With DFT-PBEsol, we obtain for SnCdS2 (P4/mmm, #123) a unit-cell edge length a of 3.941 Å, a lattice constant c of 5.558 Å, a ρ of 5.680 g/cm3 and a mean NN distance of 2.779 Å.
Calculations on Cr3O (P-31c, #163) (uniaxial [0001] strain of +1.2%) with DFT-PBEsol (remark: doubtful) yield an axial stress under uniaxial loading (tensile positive) of 2.107 GPa.
With DFT-PBE, we obtain for face-centered cubic Ru a unit-cell edge length a of 3.811 Å, a ρ of 12.13 g/cm3 and a mean NN distance of 2.695 Å. As measured, Ru (hcp, P63/mmc) has a density of 12.4 g/cm³ (298 K).
With DFT-PBE, we obtain for Cu2RhCoAl4 (P4/mmm, #123) a V/N of 13 Å3/atom.